DFT results

## orthorhombic Ta2S5 [Pbam], under 3 GPa
LAK results
remark: doubtful: it includes the strain energy of another functional's geometry
enthalpy relative to the Cmmm structure: -168.9 meV/atom

## cubic NbW [Pm-3m], under 12 GPa
PET-MAD-S 1.6 (machine-learned potential) results
enthalpy relative to the Cmmm structure: 35.00 meV/atom